Compound	Symmetry	Functional	Remark	Result
orthorhombic La<sub>3</sub>Zn<sub>11</sub>	Immm, orthorhombic	r2SCAN	-	elastic stiffness constant C<sub>44</sub> 44.0 GPa; elastic stiffness constant C<sub>55</sub> 16.2 GPa; elastic stiffness constant C<sub>66</sub> 40.9 GPa
rhombohedral Sr<sub>4</sub>Ce<sub>3</sub>NpN<sub>8</sub>	R-3m, rhombohedral	r2SCAN	-	ab-plane hole mass 12 m_e; effective mass of holes in the c direction 6.2 m_e
trigonal Cs<sub>3</sub>BaPb<sub>2</sub>Br<sub>9</sub>	P-3m1, trigonal	r2SCAN+rVV10	-	avg. Bader charge (Cs) 0.89 e; avg. Bader charge (Ba) 1.54 e; avg. Bader charge (Pb) 1.20 e; avg. Bader charge (Br) -0.73 e
tetragonal Er<sub>2</sub>Ti<sub>3</sub>Si<sub>4</sub>	P4<sub>1</sub>2<sub>1</sub>2, tetragonal	r2SCAN	-	Er local moment (4f moments not included) 0.04 μ_B
triclinic Na<sub>4</sub>CoO<sub>4</sub>	P-1, triclinic	r2SCAN+U	-	ratio of bulk modulus to shear modulus 2.08; compressional wave velocity 5.68 km/s; transverse sound velocity 3.08 km/s; average sound velocity 3.43 km/s; Debye temp. 430 K; minimum lattice thermal conductivity 1.2 W/(m·K)
monoclinic VP<sub>4</sub>O<sub>12</sub>	C2/c, monoclinic	r2SCAN+U	-	volume 13 A^3/atom
monoclinic Fe<sub>5</sub>Ni<sub>7</sub>	C2/m, monoclinic	r2SCAN	-	elastic stiffness constant C<sub>44</sub> 131 GPa; elastic stiffness constant C<sub>55</sub> 102 GPa; elastic stiffness constant C<sub>66</sub> 125 GPa; elastic stiffness constant C<sub>15</sub> -11.4 GPa; elastic stiffness constant C<sub>25</sub> 10.3 GPa; elastic stiffness constant C<sub>35</sub> -11.3 GPa
orthorhombic Mg<sub>2</sub>Zr<sub>3</sub>Ag<sub>2</sub>	Cmmm, orthorhombic	r2SCAN	-	formation enthalpy 0.0 eV atom⁻¹
tetragonal La<sub>3</sub>CuN<sub>3</sub>	P4/mmm, tetragonal	r2SCAN	metallic, and in good metals electrons carry most of the heat	κ<sub>el</sub> at 300 K from the Wiedemann–Franz relation 27 W/(m·K); ratio of bulk modulus to shear modulus 1.92; compressional wave velocity 5.43 km/s; transverse sound velocity 3.01 km/s; average sound velocity 3.35 km/s; Debye temp. 383 K; minimum lattice thermal conductivity 0.94 W/(m·K)
orthorhombic Sc<sub>3</sub>TiSb<sub>4</sub>	Cmmm, orthorhombic	r2SCAN	-	N(E<sub>F</sub>) including spin-orbit coupling 0.27 per eV per atom
tetragonal MnCoGa<sub>2</sub>	P4/mmm, tetragonal	r2SCAN	-	unscreened Drude plasma frequency ħω_p 3.18 eV; minimum Drude plasma frequency over polarization directions 2.34 eV; position of the lowest plasmon resonance 16.05 eV; solar absorptance at zero transmittance 45 %; visible transmittance T<sub>vis</sub> at a film thickness of 10 nm 19 %; hyperbolic bandwidth 0.00 eV
trigonal SrCaN	P3m1, trigonal	r2SCAN+rVV10	-	volume 26 A^3/atom